the fourth intermediate in the aqueous oxidation of the Ge-H bond of GeF3-H by HO2⁻ (3 further explicit waters, etchant at 1 mol/L, multistep oxidation; at this point: adduct) was studied in B3LYP-D4/C-PCM, where its r(Ge–H_leaving) equals 1.547 Å. a near-interface oxygen vacancy at SiO$_{2}$/4H-SiC(11-20) (d = 4.9 Å from interface 1 into a-SiO$_{2}$, local coordination 2 × Si) was studied in r²SCAN (remark: one site in one model; not converged with the cell's size; the same calculation in HSE06 missed its lab check), where its trap energy E$_{T}$ − E$_{V}$ for the +2/0 transition, with E$_{V}$ of 4H-SiC equals 1.04 eV. cyclo[C(CH$_{2}$CH$_{3}$)(SiI)CHCHCHCH]* to cyclo[C(CH$_{2}$CH$_{3}$)(Si)CHCHCHCH]* + I* over Ni-terminated δ-Ni$_{2}$Si(100) (axes b < a < c) was studied in harmonic transition-state theory on r²SCAN+rVV10//rev-vdW-DF2 (remark: the same calculation in rev-vdW-DF2 missed its lab check on barriers), where its log10 of the forward rate constant in s⁻¹ at 200 °C equals 11.0, its log10 of the forward rate constant in s⁻¹ at 300 °C equals 11.4, its log10 of the forward rate constant in s⁻¹ at 400 °C equals 11.6 and its log10 of the reverse rate constant in s⁻¹ at 300 °C, per site at unit coverages equals 1.5. the tetragonal (P42/nmc) phase of ZrO$_{2}$ doped with Lu on 6.25% of cation sites, with 1.56% of the O sites vacant for charge compensation (lattice-matched to the polar phase's (111) plane under +2% biaxial strain, own minimum-energy orientation, cation disorder from a single Zr$_{30}$Lu$_{2}$O$_{63}$ SQS) was studied in PBEsol (remark: not checked against measurements; the tetragonal cell is distorted, and is tetragonal only on average), where its shortest cell edge in the pseudocubic setting equals 5.114 Å, its intermediate axis length of the pseudocubic unit cell equals 5.122 Å and its longest pseudocubic axis equals 5.217 Å. Within ωB97M-V//ωB97X-D3(BJ), O atom loss from gaseous SeO$_{2}$Cl to form SeOCl (remark: not checked against measurements) is found to have a BDE(0 K) of 2.29 eV. An In atom (bonded to 4 O; to 5 O without the defect; 2.16 Å from the defect) at an O vacancy (charge 0; the missing O was bonded to 2 In and 1 Zn; nearest metals In at 1.3 Å, In at 2.2 Å, Zn at 2.8 Å, Ga at 3.2 Å and In at 3.5 Å) in amorphous In-Ga-Zn-O (In:Ga:Zn = 3:1:1) was studied in r²SCAN (remark: such values missed their lab check, which had only other elements; a learned potential made the glass; includes a lasting rearrangement of the glass; the sign means little, as η is near 1), where its ¹¹⁵In NQCC (C_Q) equals 272 MHz and its electric field gradient asymmetry parameter equals 0.99. Within r²SCAN+rVV10, wurtzite GaN with Li on 4.17% of the cation sites and P on 4.17% of the cation sites (stress-free, one quasi-random Ga44Li2P2N48 cell, single domain) (remark: not checked against measurements) is found to have a stiffness coefficient C11 of 346 GPa, a stiffness coefficient C12 of 130 GPa, a stiffness coefficient C13 of 94 GPa, a stiffness coefficient C33 of 383 GPa and a stiffness coefficient C44 of 93 GPa. Within ωB97X-D3(BJ), gaseous NbF4(NHMe) (name: tetrafluoro(methylamido)niobium) is found to have an E$_{ZPE}$ of 1.738 eV. Within HSE06 on r²SCAN geometries, an In atom (bonded to 5 O; to 6 O without the defect; 3.36 Å from the defect) at interstitial H (charge -1; as H on metal; nearest metals Zn at 1.7 Å, Zn at 1.7 Å, Ga at 2.5 Å, Zn at 3.0 Å and Ga at 3.2 Å) in amorphous In-Ga-Zn-O (In:Ga:Zn = 1:1:2) (remark: such values missed their lab check, which had only other elements; a learned potential made the glass; usually not the lowest form at this charge) is found to have a ¹¹⁵In NQCC (C_Q) of 180 MHz. ZnO (P63mc) with I on 6.25% of the O sites (2.6×10²¹ cm⁻³) (periodic array of neutral dopants, at the undoped r2SCAN lattice, no spin-orbit coupling) was studied in HSE06 on r²SCAN geometries (remark: not checked against measurements), where its E$_{F}$ − E$_{C}$ (rigid-band approximation, undoped host at the same electron concentration) equals 1.760 eV and its N(E$_{F}$) of the undoped host with rigid bands filled to the same electron concentration equals 3.1e+21 per eV per cm³. Within rev-vdW-DF2//r²SCAN+rVV10, the etch step (*Si)3SiH + Br2(g) → (*Si)2SiHBr + *SiBr (Br2 breaking the Si-Si back bond) on Si(111) with a full layer of H, one on each top Si atom (cell area 1.15 nm²) (remark: not checked against measurements) is found to have a binding energy of the reactant on the surface before reaction (negative if bound) of -0.32 eV. Within HSE06, the Ta$_{Hf}$ defect in polar orthorhombic hafnium dioxide [Pca2$_{1}$] (total magnetization (μB): 1 for q = 0, 2 for q = -1) (remark: such energies were too low in their lab check) is found to have a classical (Franck-Condon) emission energy for radiative electron capture at charge 0 of 0.13 eV, a vertical excitation energy from the defect level to the CBM, initial charge state -1 of 1.81 eV, an E$_{em}$ for hole capture at q = -1 (vertical, if radiative) of 4.28 eV and an E$_{abs}$ for hole photoemission to the valence band from q = 0 (vertical) of 5.96 eV. Within r²SCAN+rVV10, layered hexagonal ZnO alloyed with Li and B (16.7% and 16.7% of the cation sublattice, respectively), flat layers imposed (no applied stress, one SQS realization with cell contents Zn$_{32}$Li$_{8}$B$_{8}$O$_{48}$) (remark: not checked against measurements) is found to have a total energy difference with respect to the wurtzite phase of 133.9 meV per formula unit. Within HSE06, the Co$_{Ga}$ defect in wurtzite gallium(III) nitride [P6$_{3}$mc] (charge -1, spin 3/2, about C3v symmetry, nucleus: Ga with 4 N at 1.94 to 1.95 Å, 5.17 Å from the atom with the most spin) is found to have a ⁶⁹Ga quadrupole coupling constant of -1.78 MHz, an asymmetry parameter η of 0.00 and an integrated spin magnetization in the atom's Voronoi volume of 0.001 electrons. Within B3LYP-D4/C-PCM, the intermediate in the aqueous cleavage of the Si-O bond of SiH3-OSiH3 (a cluster model of hydrogen silsesquioxane) by water (3 further explicit waters, in pure water, associative path; at this point: adduct) is found to have a r(Si–O_leaving) of 1.870 Å. The initial uptake of AlCl3 after the inhibitor aniline (100 Pa; a layer with a one-molecule gap in each cell wherever it stays) on bare ruthenium(0001) versus amorphous SiO$_{2}$, OH coverage 4.1 nm⁻² (precursor pressure of 10 Pa) was studied in transition-state theory on rev-vdW-DF2//r²SCAN+rVV10 (no better than guessing on published processes) (remark: this method missed its lab check on sticking probabilities; first steps on ideal surfaces, not a film's selectivity; one patch of a glass that a learned potential made; the reference surface relaxed to a lower form; the slab has a lower form; this approach missed its lab check on selectivity; uptake on Ru(0001) may be too high; uptake on SiO2 may be too high), where its log10(R_Ru(0001)/R_SiO$_{2}$) for uptake at 150 °C equals 0.0, its log10(R_Ru(0001)/R_SiO$_{2}$) for uptake at 250 °C equals 0.0 and its log10(R_Ru(0001)/R_SiO$_{2}$) for uptake at 350 °C equals 0.0. the gas-phase dissociative ionization e⁻ + GaMe2(nBu) → GaMe(nBu) + CH3⁺ + 2 e⁻ was studied in B2GP-PLYP-D3(BJ)//ωB97X-D3(BJ) (remark: not checked against measurements), where its thermochemical onset at 0 K equals 12.95 eV. Within RPBE//rev-vdW-DF2, the reaction Ru(tmm)(CO)3* + O* → Ru(CH2C(CH)CH2)(CO)3* + OH* on Ru(10-11) (tmm: trimethylenemethane) is found to have an energy barrier measured from the isolated adsorbed reactants of 1.43 eV. Au on In's site in ZnInGaO4 [R3m] was studied in DD-RSH-CAM, where its nearest-neighbor Au-O distance (charge state -1) equals 2.19 Å, its off-center distance of the Au dopant, charge state -1 equals 0.05 Å, its nearest-neighbor Au-O distance (charge state -2) equals 2.08 Å and its off-center distance of the Au dopant, charge state -2 equals 1.02 Å. Ag on Si's site in 4H-SiC [P63mc] (on the hexagonal site of Si, net spin 3 μB at charge 0 and 2 μB at charge -1) was studied in HSE06 (remark: the spin is unsure; such values missed their lab check), where its lattice relaxation energy in charge state 0, starting from the relaxed structure of charge state -1 equals 0.26 eV, its Huang-Rhys parameter for charge state 0, from the relaxed geometry of charge state -1 equals 4.3, its effective vibrational energy ħΩ of the charge 0 state along the 0/-1 configuration coordinate equals 48 meV, its lattice relaxation energy in charge state -1, starting from the relaxed structure of charge state 0 equals 0.27 eV, its Huang-Rhys parameter for charge state -1, from the relaxed geometry of charge state 0 equals 4.3 and its effective vibrational energy ħΩ of the charge -1 state along the 0/-1 configuration coordinate equals 50 meV. Within HSE06-D3//r²SCAN+rVV10, Hf(OiPr)4 adsorbed on amorphous SiO2 with 4.1 OH per nm² (coverage 0.34 per nm², reacted: split into HfC9H21O3 (on O) and C3H7O (on Si), 1 Hf-O bond opened) (remark: the same calculation in r2SCAN+rVV10 missed its lab check; one small patch, and a learned potential made the glass; counts from the monomer, though the vapour can be largely dimers; the surface is metastable, as it has a lower form; other products may be lower) is found to have a reactive adsorption energy from the gas (negative if exothermic) of -1.91 eV. Within r²SCAN+rVV10 with PBEsol's Born charges and ε∞, rutile TiO2 with 1 Al for Ti and 1 interstitial H in 8 formula units (lowest arrangement found, (001) film at 0% biaxial strain, space group P1, the ideal rutile cell's axes a ≤ b, single domain at 0 K and fixed strain) (remark: this method missed its lab check; undoped rutile TiO2 comes out much too soft) is found to have a ΔD/(ε$_{0}$ ΔE) normal to the film between E = ±1 MV/cm of 118, an out-of-plane induced polarization at 1 MV/cm (stiffer sense) of 10.21 μC cm⁻² and an out-of-plane W$_{st}$ at 1 MV/cm (stiffer field polarity) of 4.89 J/cm³. Within r²SCAN+rVV10, a free-standing ZrO$_{2}$ slab (parent phase: tetragonal P42/nmc, orientation: (101), cation layers: 5) (indexed with a = 3.6 Å, b = 3.6 Å, c = 5.2 Å, 1 × (3 O → 2 N) per face per 45 Å² cell) (remark: not checked against measurements; it may have no barrier to the lower form; only metastable) is found to have an average bond length d$_{avg}$ of O coordinated to 4 metal atoms at the surface with higher E$_{vac}$ of 2.18 Å and a mean Bader charge q$_{B}$ of oxygen with 4 cation neighbours at the face where the vacuum level is higher of -1.35 e. Within RPBE//rev-vdW-DF2, the reaction NbCp(CO)2* → Nb(CO)2* + (Cp)* on Si-terminated NbSi2(10-12) (remark: this method puts whole depositions too far uphill) is found to have a reaction energy E$_{rxn}$, non-interacting separate adsorbates of 0.52 eV. Within LAK + Boltzmann transport with a constant mean free path, scandium monogermanide [Cmcm] (r²SCAN meta-GGA geometry, axes labelled b, a, c from longest to shortest) (remark: the same calculation in r2SCAN missed its lab check; so anisotropic that a polycrystal's value can lie far from the mean) is found to have an apparent Hall density at T = 295 K based on the magnitude of the average R$_{H}$ of 2.24 ×10²² cm⁻³ and a μ$_{H}$/λ at 295 K (mean free path λ in nm) of 1.77 cm²/(V s). Within B3LYP-D4/C-PCM, the transition state in the aqueous cleavage of the As-O bond of As(OH)2-OAs(OH)2 (a cluster model of the native oxide of a III-V compound of As) by HF2⁻ (3 further explicit waters, etchant at 1 mol/L, direct path with no adduct; at this point: As-F forms, As-O breaks and H transfer) is found to have a r(As–O_leaving) of 2.120 Å, an unsigned wavenumber of the imaginary mode of 238 cm^-1, an As-F distance (forming bond) of 2.105 Å and an attack angle relative to the bond to the leaving group of 178 degrees. One HCl molecule in Si$_{4}$O$_{5}$N$_{2}$ glass was studied in r²SCAN+rVV10 (remark: not checked against measurements; a learned potential made the glass; for the intact gas, which may also react with the glass), where its insertion energy at the most favorable site (from the gas phase, negative when bound, median across 5 cells) equals -0.29 eV and its solution energy E$_{sol}$ including ZPE at the lowest-energy site (vs. the free gas, negative = bound, median of 5 cells) equals -0.23 eV. the bond-breaking step that turns adsorbed Al(C$_{2}$H$_{5}$)$_{2}$I into adsorbed Al(C$_{2}$H$_{5}$)$_{2}$ plus iodine adatom on Al/Sc-terminated Al$_{3}$Sc(111) was studied in r²SCAN+rVV10//rev-vdW-DF2 (remark: this method puts whole depositions too far uphill; an adsorbate has partly split), where its reaction energy E$_{rxn}$, non-interacting separate adsorbates equals -0.08 eV. the gas-phase dissociative electron attachment e⁻ + In(C5Me5)Me2 → InMe2⁻ + C5Me5 was studied in ωB97M-V//ωB97X-D3(BJ) (remark: not checked against measurements), where its thermochemical onset at 0 K equals 1.07 eV. Within r²SCAN+rVV10//rev-vdW-DF2, the reaction Mo(N(CH3)2)3N* → Mo(N(CH3)2)2N* + N(CH3)2* on Mo/N-terminated β-Mo2N(001) (remark: this method puts whole depositions too far uphill) is found to have a reaction energy E$_{rxn}$, non-interacting separate adsorbates of -0.21 eV. A Zn atom (bonded to 4 O; 3.30 Å from the defect) at an O vacancy holding one H (charge +1; as H on metal; the missing O was bonded to 3 In and 1 Zn; nearest metals Zn at 2.0 Å, In at 2.2 Å, In at 2.5 Å, In at 2.5 Å and In at 3.6 Å) in amorphous In-Ga-Zn oxide (In:Ga:Zn = 3:1:2) was studied in LAK on r²SCAN geometries (remark: such values missed their lab check; a learned potential made the glass), where its ⁶⁷Zn C_Q equals 19.5 MHz. The reaction C5H7O2* + H2O → Hacac + OH* at a full inhibitor layer of acetylacetone (enol) (bound by Hacac + OH* → C5H7O2* + H2O; 3.1 per nm²) on amorphous Ta2O5 with 4.7 OH per nm² (1.27 nm² cell) was studied in r²SCAN+rVV10 (remark: one patch of a glass that a learned potential made; the slab has a lower form; the top comes before the co-reactant splits), where its Bader charge of the reacting H atom at the transition state equals 0.66 e.